compound  symmetry  case  expt.  functional  result
WMoSe2Te2  Pmn21, No. 31  nanosheet, 1L  -  PET-MAD-S 1.6+D3(BJ) (machine-learned potential)  E_f -0.28 eV per atom
Mn3Ir  -  film, in (0001) orientation,, approximately 8 Å thick, with Al on the outermost Mn sites  -  vdW-DF-cx  computed VBM–CBM gap 0.00 eV
YSc3AlN5  R3m, No. 160  neutral N interstitial, 30-atom host supercell  -  PBE  largest host-atom relaxation distance 0.368 Å
HfTi3O8  C222  -  -  SevenNet-0 (machine-learned potential)  E_f -3.20 eV per atom
tetragonal AgInSe2(110) surface  -  8.8 Å thick film  -  PET-OMat-S (machine-learned potential)  surface energy γ 0.26 J/m2
ferroelectric LiTaO3(11-20) surface  -  10.3 Å thick film  bulk LiTaO3 (R3c): smallest direct gap = 4.9 eV (298 K)  PBE0@PBE  computed E_g (direct) 6.051 eV
wurtzite InP(11-20) surface  -  6.3 Å thick film  InP (F-43m): ionisation energy = 5.7 eV (sum of gap and electron affinity)  PBE  E_vac − E_VBM 5.49 eV
Ga4Al4P5As3  Cm, No. 8  -  -  HSE06@PBE  computed widest gap in the density of states around E_F 1.960 eV; computed electronic gap between occupied and empty levels 1.960 eV
PbSn4Se5(110) surface  I4/mmm, No. 139  9.0 Å thick film  -  LDA  surface energy γ 0.32 J/m2
NiAs2  Fm-3m, No. 225  -  -  PET-OMat-S (machine-learned potential)  aggregate compressional wave velocity V_P 4.890 km s⁻¹; transverse wave speed c_T in a polycrystalline solid 2.177 km s⁻¹; Debye temperature (elastic) 284.6 K
In2GaAlSb4(010) surface  Cm, No. 8  4.5 Å thick film  -  r2SCAN  average nearest-neighbour interatomic distance 2.664 Å; film thickness (nucleus to nucleus) 3.089 Å; shortest interatomic contact 2.602 Å
Ta2NbAl9  C2/m, No. 12  neutral missing Ta atom, 24-atom host supercell  -  MS2  N(E) within ~0.4 eV of E_F 0.205 states/eV per atom